Al2O3 (amorphous, 7.2 surface F per nm²), O atom (bonded to N, and to Al of the surface) of intact adsorbed N2O, surface coverage 0.90 nm⁻² / r²SCAN ΔSCF on r²SCAN+rVV10 geometries (remark: its lab check passed, but had no case like this; one small patch, and a learned potential made the glass; the surface is metastable, as it has a lower form) / O 1s BE (vs. E_vac of the adsorbate-free surface, one-point calibration to experiment): 542.79 eV / O 1s CLS relative to the substrate component: 5.07 eV / O 1s CLS in the initial-state approximation, relative to the substrate peak: 3.83 eV / final-state term of ΔEB(O 1s) relative to the substrate peak: 1.24 eV
reaction MoCl* → Mo* + Cl* on Si-terminated tetragonal MoSi2(112) precovered with 7.3 Si per nm², in-plane cell area 1.24 nm² / rev-vdW-DF2 (remark: the saddle has no imaginary mode on a rigid slab; the surface itself rearranges; the layer rearranges into a higher form than its reference, and a lower one may exist; the search may have missed a lower arrangement of the layer) / Mo-Cl bond length in the transition state (breaking bond): 2.56 Å / net Bader charge on the adsorbate in the activated complex: -0.25 e / E_ZPE(TS) − E_ZPE(IS): -0.01 eV
SiC (P63mc), double Shockley stacking fault (6,2) on (0001), 4H polytype, Zhdanov numbers counted towards the Si face / LDA on r²SCAN geometries (remark: not checked against measurements) / fault energy per unit area: 18.6 mJ/m²
a-InGaZnO (In:Ga:Zn = 1:3:6), Zn atom (neighbours O at 1.96, 2.00, 2.12 and 2.16 Å; H at 1.72 Å; nearest metal Zn at 3.16 Å; 1.72 Å from the defect) at interstitial H (charge 0; as H on metal; nearest metals Zn at 1.7 Å, Zn at 1.7 Å, Ga at 2.5 Å, Zn at 2.9 Å and In at 3.4 Å) / r²SCAN (remark: a learned potential made the glass; the structure isn't a minimum in HSE06; this form is never the stable one in HSE06) / site-projected s spin magnetisation (PAW sphere): -0.002 electrons / p component of the local spin magnetization in the PAW sphere: 0.019 electrons / l = 2 spin population in the atom's PAW augmentation sphere: 0.050 electrons
fluorinated beta-Ga2O3(010), 11.6 F/nm², ligand transfer F* + SiBr4 → Br* + SiFBr3, which hands Br to a top Ga atom (originally bonded to 3 F and 2 O), surface area of 1.37 nm² per cell / ωB97M-V//r²SCAN+rVV10 (remark: r2SCAN+rVV10 missed its lab check on barriers; the saddle covers only part of the step; the surface is metastable, as it has a lower form) / Ea from the adsorbed state: 0.70 eV / energy of the transition state relative to the isolated reactants: -0.16 eV / backward barrier from the adsorbed product state: 1.47 eV / overall activation energy with desorption included, taken as the largest climb from any state to a later one: 0.73 eV
C6* ring-to-chain transformation on the (111) surface of rhodium, chain-C6: a chain of bare carbon atoms, ring-C6: a ring of bare carbon atoms / harmonic transition-state theory on rev-vdW-DF2 (remark: this method missed its lab check on barriers) / log10(kf/s⁻¹) at 200 °C: 1.8 / log10(kf/s⁻¹) at 300 °C: 3.9 / log10(kf/s⁻¹) at 400 °C: 5.4 / log10(k_−1/s⁻¹), reverse step, T = 300 °C: -1.2
polar orthorhombic (Pca2_1) ZrO2, Y on 6.25% of cation sites, Gd on 6.25% of cation sites, compensating O vacancies on 3.12% of O sites, σ = 0, single SQS configuration, Zr28Y2Gd2O62 / r²SCAN+rVV10 (remark: a more distorted form of the stress-free polar phase is lower) / effective number of nearest neighbors of O: 3.3 / mean bond distance of O to its bonded neighbours: 2.150 Å
the gas-phase dissociative ionization e⁻ + AlCl(NEt2) → AlCl⁺ + NEt2 + 2 e⁻ / B2GP-PLYP-D3(BJ)//ωB97X-D3(BJ) (remark: not checked against measurements) / thermochemical onset at 0 K: 11.05 eV
aqueous cleavage of the Si-Si bond of Si(SiH3)(CH3)(OH)-SiH3 (a cluster model of silicon with carbon) by OH⁻, 3 added explicit waters, c(etchant) = 1 mol/L, along the associative path / DLPNO-CCSD(T)/CBS//B3LYP-D4 plus ωB97M-V/SMD solvation (remark: this method missed its lab check) / ΔGRC relative to isolated reactants (T = 25 °C): -11.1 kJ/mol / G_rel of the Si–O bond-forming, H-transfer transition state TS1 (25 °C, zero at separated reactants): 50.0 kJ/mol / G_rel of the 1st intermediate (adduct, T = 25 °C, referenced to separated reactants): 36.8 kJ/mol / ΔG‡ of TS2 (Si–Si scission, 25 °C) measured from the separated reactants: 48.3 kJ/mol / Gibbs free energy of the second intermediate (bond cleaved, new group on the central atom) relative to the separated reactants at 25 °C: -3.0 kJ/mol / ΔG‡ for H transfer via TS3 measured from the separated reactants at 25 °C: 4.5 kJ/mol
bare monoclinic HfO2(-111), B atom (bonded to 4 H and B; one of 2 alike) of intact adsorbed B2H6, coverage 0.76 per nm² / r²SCAN on r²SCAN+rVV10 geometries (remark: at best metastable, as a reacted form is lower) / ground-state QTAIM charge of B: 1.81 e / Q_Bader of B (final state, incl. core-hole charge): -0.09 e / screening electrons gained by the adsorbate with the core hole (Bader count, which overstates charge transfer): 0.17 / spread of the B 1s initial-state shifts across like atoms (highest minus lowest): 0.09 eV
low quartz (silicon dioxide), pair made of As substituting for Si and Ge substituting for Si, charge +1, atom: O with 1 As at 1.68 Å and 1 Ge at 1.80 Å, 1.7 Å from the defect / r²SCAN / O Bader charge q (ground state): -1.19 e / defect-induced change in the Bader charge on oxygen: 0.44 e
clean TiN(100) surface, reaction Ru(tmm)(CO)3 → Ru(tmm)(CO)2* + CO* (Ru(tmm)(CO)3 = tricarbonyl(trimethylenemethane)ruthenium), 1.16 nm² periodic slab, gas held at 10 Pa / transition-state theory on rev-vdW-DF2//r²SCAN+rVV10 (remark: this method missed its lab check on sticking probabilities; the product can fall back, so it assumes a further step that takes 1 s) / log10 of the net rate per site in s⁻¹ at 150 °C, ignoring competing reactions: -1.9 / log10 of the net rate per site in s⁻¹ at 250 °C, ignoring competing reactions: -4.2 / log10 of the net rate per site in s⁻¹ at 350 °C, ignoring competing reactions: -5.6 / log10 of the net rate per site in s⁻¹ at 450 °C, ignoring competing reactions: -6.7
solid Sn(C8H4F13S)4 (C8H4F13S has SMILES FC(F)(F)C(F)(F)C(F)(F)C(F)(F)C(F)(F)C(F)(F)CC[S-]), molecular crystal, space group C2/c, Z = 2 in the primitive cell / r²SCAN-D4//rev-vdW-DF2 (remark: the same calculation in rev-vdW-DF2 missed its lab check on differences between like compounds) / electronic sublimation energy (no vibrational corrections): 227.9 kJ/mol / enthalpy of sublimation at 298 K, estimated as the static sublimation energy minus 2RT: 222.9 kJ/mol / D4 dispersion contribution to the static sublimation energy: 144.4 kJ/mol
the gas-phase dissociative electron attachment e⁻ + EtC≡CEt → CH3CH2CCCH2⁻ + CH3, parent molecule: 3-hexyne / PBE0-D3(BJ)//ωB97X-D3(BJ) (remark: not checked against measurements) / thermochemical onset at 0 K: 2.49 eV
gas-phase dissociative ionization e⁻ + GeH2(thf) → GeH(thf) + H⁺ + 2 e⁻, thf: tetrahydrofuran / B2GP-PLYP-D3(BJ)//ωB97X-D3(BJ) (remark: not checked against measurements) / thermochemical onset at 0 K: 16.51 eV
the gas-phase reaction [In(OH)3]2 → 2 In(OH)3 / r²SCAN-D4//PBE0-D3(BJ) (remark: not checked against measurements) / enthalpy of dissociation at 298 K: 204.4 kJ/mol
bond cleavage in isolated AlH(OSiH3)⁻ giving AlH + SiH3O⁻ / ωB97M-V//ωB97X-D3(BJ) (remark: not checked against measurements) / ΔE_diss(0 K): 2.37 eV
gas-phase dissociation AlMePh⁺ → AlPh⁺ + CH3 / ωB97M-V//ωB97X-D3(BJ) (remark: not checked against measurements) / ΔE_diss(0 K): 3.41 eV
anatase TiO2, stress-free, space group I41/amd, the ideal anatase cell's axes a ≤ b / LDA (remark: the same calculation in PBEsol on the r2SCAN+rVV10 structure missed its lab check) / optical dielectric constant along the a axis: 6.90 / clamped-ion permittivity along the b axis: 6.90 / optical dielectric constant along the c axis: 6.28
6-atom ruthenium cluster on the (0001) surface of titanium, minimum-energy configuration found, non-reacted with the surface / RPBE (remark: the same calculation in r2SCAN+rVV10 missed its lab check; the slab's magnetism may be an artefact) / energy gain per atom on clustering of isolated adatoms (positive if clustering is favorable): -0.06 eV / energy per metal atom referenced to the bulk phase of the metal: -0.34 eV / Eb = (E_slab + n E_atom − E_cluster/slab)/n: 6.31 eV / splitting energy into 4-atom + 2-atom adsorbed clusters: 0.01 eV / splitting energy into 3-atom + 3-atom adsorbed clusters: 0.03 eV
AlI4 adsorbed on Al-terminated γ-TiAl(110) / rev-vdW-DF2 (remark: this method missed its lab check) / formation energy referenced to solid Al and gas-phase HI and H2: -5.92 eV
fivefold-coordinated site on the α-AlF3 (01-12) surface, reaction Al* + 3 F* + 2 NH3(g) → Al vacancy + AlF3(NH3)2(g) at a top Al atom (originally bonded to 5 F), surface area of 1.92 nm² per cell / HSE06-D3(BJ)//r²SCAN+rVV10 (remark: not checked against measurements) / net reaction energy per atom removed: 2.51 eV
titanium monosilicide (TiSi) (Pnma, no. 62), Ti randomly substituted for Si, 6.2 defects per 100 lattice sites, i.e. 12% of the Si sublattice / GGA-PBEsol / typical dNN(Si–Si): 2.40 Å / typical interatomic distance from silicon to the closest titanium atom: 2.53 Å / typical dNN(Ti–Ti): 2.74 Å
H3PO4-facilitated splitting of the Si–N linkage of Si(NHSiH3)3-NH2 (a molecular model of silicon nitride) by water in aqueous media, 3 added explicit waters, c(etchant) = 1 mol/L, along the associative path / ωB97M-V/C-PCM//B3LYP-D4 (remark: this method missed its lab check) / free energy of adduct intermediate IM3 with respect to the isolated reactants at 25 °C: 12.3 kJ/mol / Gibbs free energy of the fourth transition state (2 H transfers) relative to the separated reactants at 25 °C: 13.2 kJ/mol / free energy of the adduct INT4 relative to the isolated reactants at 25 °C: 1.3 kJ/mol / G(TS5, Si–O cleavage) − G(separated reactants) at 25 °C: 34.3 kJ/mol / ΔG for forming the fifth intermediate, an adduct, from the separate reactants at 25 °C: -1.9 kJ/mol / ΔG‡ of the Si-N bond-breaking transition state TS6 with respect to the separated reactants at 25 °C: 3.8 kJ/mol